DFT results

Calculations on a neutral copper-site vacancy (V_Cu) in copper monoxide (CuO) (P4_2/mmc) (32-atom supercell at +1.5% equibiaxial strain parallel to (001), Cu-rich growth conditions) with revTPSS (remark: doubtful: it includes the strain energy of another functional's geometry) yield a formation energy of 1.30 eV.
With PET-OMat-S (machine-learned potential), we obtain for S substituting for Cl (site 1 of 2) in Na2PbMnCl6 (R3) (1 in 24) a substitution energy of 2.24 eV.
With PET-OMat-S (machine-learned potential), we obtain for ruthenium-site cobalt (Co_Ru) in Ga2Ru2YB (P4/mmm) (1 of 8 replaced) a substitution energy of 0.41 eV.
With PET-OMat-S+D3(BJ) (machine-learned potential), we obtain for silicon-site copper (Cu_Si) in CdI2-type silicon(IV) sulfide (P-3m1) (1 of 9 replaced) a substitution energy of 2.62 eV.
With HSEsol, we obtain for a neutral Bi vacancy (5-fold site) in Hf2GaBi3 (P-4m2) (24-atom cell) a density of states within about 0.4 eV of the Fermi level of 0.387 states/eV per atom.
Calculations on SrBaPBr(11-20) (R3m) (6.8 Å thin film) with PBEsol+D3(BJ) yield a calculated band gap of 0.65 eV.
With HSE06 hybrid DFT, we obtain for calcium-site bismuth (Bi_Ca) (site 3 of 3) in ZnCa5O6 (C2/m) (1 of 20 replaced) (remark: doubtful: it includes the strain energy of another functional's geometry) a substitution energy of 7.15 eV.
Calculations on the (100) surface of CaRhBi (Pnma) (10.9 Å film) with r2SCAN meta-GGA yield a density of states within about 0.2 eV of the Fermi level of 0.467 states/eV per atom.
With MACE-MPA-0 (machine-learned potential), we obtain for AlFe2(0001) (P-3m1) (10.2 Å thin film) a surface energy of 2.58 J/m².
Calculations on a neutral Al interstitial in Ga2Al3 (R-3m) (65-atom cell) with BLYP yield a density of states within about 0.4 eV of the Fermi level of 0.367 states/eV per atom.
With r2SCAN meta-GGA, we obtain for RhAsS (Pmn2_1) a calculated smallest direct gap of 1.222 eV.
Calculations on a (001)-oriented film of Cu2Au3 (film thickness ca. 13 Å, Miller indices {111} in the underlying tetragonal lattice, Zn substitution at the outermost Au positions) with HSE06 hybrid DFT yield a density of states within about 0.2 eV of the Fermi level of 0.224 states/eV per atom.
Calculations on a neutral niobium antisite on the molybdenum site (Nb_Mo) in SnMoNb6 (Pm-3) (32-atom supercell, referenced to the pure elements) with HSE06 hybrid DFT (remark: doubtful: it includes the strain energy of another functional's geometry) yield a formation energy of -0.06 eV.
With DFT-LDA, we obtain for Al8GaInN10 (P4/m) an energy of mixing from GaAl4N5 and InAl4N5 in the I4/m structure of 10.98 meV/atom.
Calculations on Al2CaSe2Te2 (Cccm) with HSE06 hybrid DFT yield a calculated band gap of 2.82 eV.
Calculations on the (010) surface of Zn3SeTe2 (Cc) (18.8 Å film) with HSE06 hybrid DFT yield a calculated smallest direct gap of 2.329 eV.
With PET-OMat-S (machine-learned potential), we obtain for Hf2Pd3Ag (P4mm) an elastic constant C44 of 59.17 GPa, a Poisson's ratio (Hill average) of 0.348, a longitudinal speed of sound in a polycrystal of 4.087 km/s, a transverse speed of sound in a polycrystal of 1.972 km/s and an elastic Debye temperature of 254.1 K.
Calculations on CoIrTa4(101) (P4/mcc) (3.9 Å thin film) with DFT-LDA (remark: doubtful: it includes the strain energy of another functional's geometry) yield a surface energy of 3.29 J/m².
Calculations on ordered SrAs2.5P0.5 (Cm) with DFT-LDA yield a formation energy of -0.63 eV per atom.
Calculations on a neutral nitrogen-site vacancy (v_N) in VZn2AcN4 (I-42m) (32-atom supercell, referenced to the pure elements) with PET-OMat-S (machine-learned potential) yield a formation energy of 1.85 eV.
Calculations on N substituting for O (next to 1 W) in WO3 (P63cm) (1 in 18) with r2SCAN meta-GGA yield a net spin moment of the cell of 1 μB and a largest spin moment on one atom of 0.543 μB.
With HSE06 hybrid DFT, we obtain for vanadium-site tungsten (W_V) in magnesium orthovanadate (Mg3V2O8) (Cmce) (1 of 4 replaced) a calculated widest gap near the Fermi level of 2.474 eV, a calculated gap between filled and empty levels of 2.344 eV, a net spin moment of the cell of 1 μB and a largest spin moment on one atom of 0.784 μB. Experimentally, undoped Mg3V2O8 (Cmce) has an optical gap of 3.85 eV (fundamental absorption boundary, optical absorption).
With DFT (PBEsol), we obtain for aluminum-site cadmium (Cd_Al) in AlPtU (P-62m) (1 of 9 replaced) a lattice constant a of 6.863 Å, a lattice constant c of 4.163 Å, a mean distance from the doped site to its 12 nearest neighbours of 3.016 Å and a change in volume per atom of 0.805 %.
Calculations on lanthanum dititanate (La2Ti2O7) (C2/m) with HSE06 hybrid DFT yield a calculated band gap of 5.80 eV. Measurements on La2Ti2O7 (monoclinic perovskite, P21) find a band gap of 3.8 eV.
With HSE06 hybrid DFT, we obtain for LuYO4 (Cm) a formation energy of -3.06 eV per atom.
Calculations on InAu2Pd (P4/mmm) with MVS yield a density of states within about 0.4 eV of the Fermi level of 0.367 states/eV per atom.
Calculations on AlCo2Zr2(100) (P4/mbm) (3.4 Å thin film) with HSE06 hybrid DFT yield a work function of 3.25 eV.
With DFT-LDA, we obtain for AgW(100) (Cmme) (9.4 Å thin film) a work function of 4.47 eV.
With r2SCAN meta-GGA, we obtain for a neutral arsenic-site vacancy (V_As) (site 3 of 5) in Al7P2As5 (Cm) (42-atom supercell, referenced to the pure elements) a formation energy of 4.46 eV.
With SevenNet-l3i5+D3(BJ) (machine-learned potential), we obtain for calcium-site silver (Ag_Ca) in K2NiF4-type calcium orthosilicate (1 of 10 replaced) a substitution energy of 6.93 eV.
With HISS, we obtain for BiSc2SbO8(010) (Cmmm) (10.4 Å thin film) a calculated band gap of 3.07 eV.
With HSE06 hybrid DFT, we obtain for InRuSc (I4mm) a calculated band gap of 0.76 eV.